DFT results

## adsorbed CH3C(C)O on Mo(110)
optB88-vdW//rev-vdW-DF2 results
remark: the same calculation in rev-vdW-DF2 missed its lab check
formation energy referenced to gas-phase CH4, H2O and H2: 1.61 eV

## F on O's site in amorphous In-Ga-Zn oxide (In:Ga:Zn = 3:2:1), at an O site originally bonded to Ga at 1.88 Å, Zn at 1.98 Å, In at 2.36 Å, In at 2.58 Å, Fermi level at the conduction band minimum, against ½F2 and ½O2
HSE06 (relaxed in HSE06) results
remark: a learned potential made the glass; not checked against measurements; one site in one model
ΔEf (charge +1): -0.75 eV

## AlH adsorbed on Rh(111)
RPBE//rev-vdW-DF2 results
remark: the same calculation in rev-vdW-DF2 missed its lab check
ΔEf vs. Al(s) and H2(g): -1.12 eV

## interstitial O in amorphous In-Ga-Zn oxide (In:Ga:Zn = 4:1:1), at a site where it rests at charge 0 as a peroxide ion, with O bonded to Zn at 2.01 Å, In at 2.21 Å, In at 2.65 Å, and O bonded to In at 2.20 Å, In at 2.26 Å, Fermi level at the conduction band minimum, against ½O2
DD-PBE0 results
remark: a learned potential made the glass; not checked against measurements, and a related check on crystals missed; one site in one model; includes a lasting rearrangement of the glass
ΔEf (charge 0): 0.20 eV

## adsorbed CH3CHC on the Si-terminated (011) facet of IrSi (axes chosen so that b < a < c)
RPBE//rev-vdW-DF2 results
remark: the same calculation in rev-vdW-DF2 missed its lab check
energy of formation from CH4(g) and H2(g): 3.79 eV

## CHCHN adsorbed on Si-terminated NiSi2(111)
r2SCAN+rVV10//rev-vdW-DF2 results
remark: the same calculation in rev-vdW-DF2 missed its lab check
formation energy referenced to gas-phase CH4, NH3 and H2: 3.19 eV

## Ta(CH3)2(NH3)Cl2 adsorbate on an ε-TaN(10-11) slab with N termination
r2SCAN+rVV10//rev-vdW-DF2 results
remark: the same calculation in rev-vdW-DF2 missed its lab check
formation energy referenced to solid Ta and gas-phase CH4, HCl, NH3 and H2: -4.79 eV

## interstitial molecular O2 in amorphous In-Ga-Zn-O with In:Ga:Zn of 10:1:1, average over void-adjacent sites, EF = EC, referenced to gas-phase O2
HSE06 (relaxed in HSE06) results
remark: a learned potential made the glass; not checked against measurements, and a related check on crystals missed; without dispersion
ΔEf (charge 0): 1.22 eV
ΔEf (charge -1): 0.86 eV
ΔEf (charge -2): 0.43 eV

## SiCH3 adsorbed on Si-terminated ZrSi2(021) (axes c < a < b)
RPBE//rev-vdW-DF2 results
remark: the same calculation in rev-vdW-DF2 missed its lab check
formation energy referenced to gas-phase CH4, SiH4 and H2: -0.17 eV

## interstitially incorporated O2 molecule in underdense amorphous InGaZnO4 (density 4.75 g cm⁻³), cavity-adjacent position occupied in the 0 charge state by spin-triplet O2, both O atoms uncoordinated by metal, εF at the CBM, chemical potential taken from O2 gas
HSE06 results
remark: a learned potential made the glass; not checked against measurements, and a related check on crystals missed; without dispersion; one site in one model; includes a lasting rearrangement of the glass
ΔEf (charge -2): -0.39 eV

## monatomic nitrogen adsorbed on the (0001) facet of Ru after adsorption of ethyl-Cp groups to an areal density of 1.9 nm⁻², surface cell area 1.59 nm²
rev-vdW-DF2 results
remark: this method missed its lab check on clean surfaces
energy of formation from NH3(g) and H2(g): -0.30 eV

## N_O in amorphous In-Ga-Zn-O (In:Ga:Zn = 1:1:2), at an O site originally bonded to In at 2.04 Å, Zn at 2.07 Å, Zn at 2.10 Å, In at 2.17 Å, Fermi level at the conduction band minimum, against ½N2 and ½O2
DD-PBE0 results
remark: a learned potential made the glass; not checked against measurements, and a related check on crystals missed; a single hole may be bound too weakly; one site in one model
ΔEf (charge 0): 4.62 eV